First-principles data

Compound & Space group & Functional & Remark & Result \\
\hline
Ca2PdAg & Fm-3m & r2SCAN & - & permittivity at 633 nm (ε1) -12; permittivity at 633 nm (ε2) 7.1 \\
ZnRh$_{2}$Zr$_{2}$ & Immm, no. 71 & r2SCAN & - & interband ε2 (3 eV) 17; interband ε2 (5 eV) 10 \\
ZnAgSrBa & F$\bar{4}$3m, no. 216 & r2SCAN & - & unscreened plasma energy of free electrons 4.27 eV; lowest plasmon 6.87 eV; plasmonic quality −ε1/ε2 at 633 nm 0.35; sunlight absorbed by an opaque piece 40 %; daylight through a 10 nm film 48 %; mean interband ε2 from 800 to 2500 nm 22 \\
PaY$_{2}$Cs$_{2}$S$_{6}$ & C2/m, no. 12 & r²SCAN+rVV10 & - & mean electron mass 1.20 m_e \\
CoCdIO$_{6}$ & P312, no. 149 & r2SCAN & - & field gradient Vzz (I) 4.92 ×10²¹ V/m²; field gradient's asymmetry (I) 0.00; quadrupole coupling size (I) 81.8 MHz; highest NQR line (I) 24.5 MHz; field gradient Vzz (O) -12.9 ×10²¹ V/m²; field gradient's asymmetry (O) 0.94 \\
Ho-124 (Cu$_{4}$HoBa$_{2}$O$_{8}$) & - & r2SCAN & 4f moments left out & log moment slope with log volume 0.22; hydrostatic bulk modulus 111 GPa \\
BiPbF$_{5}$ & P1, no. 1 & r2SCAN & - & electrons per atom (filled shells, Pb 6s) 1.9; band centre from the valence band top (filled shells, Pb 6s) -4.15 eV; electrons per atom (filled shells, Pb 6p) 0.7; band centre from the valence band top (filled shells, Pb 6p) -3.12 eV; electrons per atom (filled shells, Bi 6s) 1.8; band centre from the valence band top (filled shells, Bi 6s) -7.48 eV \\
Ga$_{2}$Pd$_{2}$Mg$_{2}$La & R$\bar{3}$m, no. 166 & r2SCAN & - & interband ε2 (0.5 eV) 104; interband ε2 (0.75 eV) 47; interband ε2 (1 eV) 30; interband ε2 (1.25 eV) 16; interband ε2 (1.5 eV) 9.3; interband ε2 (2 eV) 7.5 \\
Pt$_{2}$EuLa & Amm2, no. 38 & r2SCAN & - & net moment 1.77 μB/atom \\
NiCuSn2 & P21/m & r2SCAN & - & electrons per atom (filled shells, Sn 5p) 2.7; band centre from the Fermi level (filled shells, Sn 5p) -3.74 eV \\
In$_{2}$CuZr$_{6}$ & P$\bar{6}$2m, no. 189 & r2SCAN & - & states at the Fermi level 1.04 per eV per atom \\
NiHg & Pm-3m & r2SCAN & - & interband ε2 (3 eV) 21; interband ε2 (5 eV) 11 \\
Mn$_{4}$WTa & P$\bar{3}$m1, no. 164 & r2SCAN & - & states at the Fermi level per eV per atom of its element (Ta 5d) 0.82; states at the Fermi level per eV per atom of its element (W 5d) 0.92; states at the Fermi level per eV per atom of its element (Mn 3d) 0.60 \\
Au$_{2}$NiY$_{8}$ & C2/m, no. 12 & r2SCAN & - & log moment slope with log volume -0.01; hydrostatic bulk modulus 55.7 GPa \\
Na2Zn3F8 & C2/m & r2SCAN & - & bulk modulus 56 GPa \\
K2PdH6 & Fm-3m & r2SCAN & - & mean electron mass 0.61 m_e \\
sphene (calcium titanosilicate) & C2/c, no. 15 & r2SCAN & - & mean Bader basin volume (Ca) 11.9 Å³; mean Bader basin volume (Ti) 6.7 Å³; mean Bader basin volume (Si) 2.8 Å³; mean Bader basin volume (O) 14.1 Å³ \\
UZnSbO$_{6}$ & P$\bar{3}$1c, no. 163 & r²SCAN+U & - & field gradient Vzz (Zn) 0.89 ×10²¹ V/m²; field gradient's asymmetry (Zn) 0.00; quadrupole coupling size (Zn) 2.62 MHz; highest NQR line (Zn) 0.787 MHz; field gradient Vzz (Sb) 1.42 ×10²¹ V/m²; field gradient's asymmetry (Sb) 0.00 \\
Ca$_{2}$P & I4/mmm, no. 139 & r²SCAN+rVV10 & - & sunlight absorbed by an opaque piece 72 %; daylight through a 10 nm film 66 %; width of hyperbolic range 0.00 eV; mean interband ε2 from 800 to 2500 nm 2.9 \\
U$_{2}$HgI$_{6}$ & P$\bar{3}$1m, no. 162 & r²SCAN+rVV10 & - & volume 47.6 Å³/atom \\
La2PdAg & P21/m & r2SCAN & - & plasma frequency 3.78 eV; rms Fermi velocity 4.02 ×10⁵ m/s; resistivity times mean free path 14.9 ×10⁻¹⁶ Ω m²; lowest plasma frequency 3.48 eV; highest plasma frequency 4.12 eV; resistivity times mean free path along best axis 12.5 ×10⁻¹⁶ Ω m² \\
SnMgCa$_{2}$N & P4/mmm, no. 123 & r2SCAN & - & states at Fermi level with spin-orbit coupling 0.36 per eV per atom \\
Cs2Au2Tl & C2/c & r2SCAN & - & states at the Fermi level per eV per atom of its element (Au 5d) 0.035; states at the Fermi level per eV per atom of its element (Tl 6s) 0.024; states at the Fermi level per eV per atom of its element (Tl 6p) 1.03 \\
Y2HfIr3 & P4/mmm & r2SCAN & - & energy of formation -0.93 eV/atom \\
C$_{12}$H$_{8}$Hg$_{2}$I$_{4}$N$_{6}$ & P$\bar{1}$, no. 2 & r²SCAN+rVV10 & - & mean Bader charge (Hg) 0.58 e; mean Bader charge (C) 0.36 e; mean Bader charge (N) -0.84 e; mean Bader charge (H) 0.10 e; mean Bader charge (I) -0.31 e \\
Au$_{6}$PtMn & C2/m, no. 12 & r2SCAN & - & volume 16.9 Å³/atom \\
RuInI$_{6}$ & C2, no. 5 & r²SCAN+rVV10 & - & energy above hull 2 meV/atom; cohesive energy 2.63 eV/atom; density 5.60 g/cm³; formation energy with spin-orbit coupling -0.367 eV/atom \\
SnZnAg$_{5}$ & P4/mmm, no. 123 & r2SCAN & - & states at Fermi level with spin-orbit coupling 0.33 per eV per atom \\
NaSc3(H2PO3)6(HPO3)2 & P-1 & r2SCAN & - & elastic constant (C44) 27.1 GPa; elastic constant (C55) 18.0 GPa; elastic constant (C66) 18.0 GPa; elastic constant (C14) -1.7 GPa; elastic constant (C15) -7.2 GPa; elastic constant (C16) -6.9 GPa \\
ordered KLiSe$_{0.5}$S$_{0.5}$ & P4mm, no. 99 & r2SCAN & - & electrons per atom (filled shells, K 3p) 6.0; band centre from the valence band top (filled shells, K 3p) -13.40 eV; electrons per atom (filled shells, Se 4p) 5.4; band centre from the valence band top (filled shells, Se 4p) -0.93 eV; electrons per atom (filled shells, S 3p) 5.4; band centre from the valence band top (filled shells, S 3p) -1.06 eV \\
NpBr$_{6}$Cl & C2/m, no. 12 & r²SCAN+rVV10 & - & calculated least direct gap 0.89 eV; calculated band gap with spin-orbit coupling 0.88 eV \\
Rh3Pd & P4/mmm & r2SCAN & - & states at the Fermi level 1.44 per eV per atom \\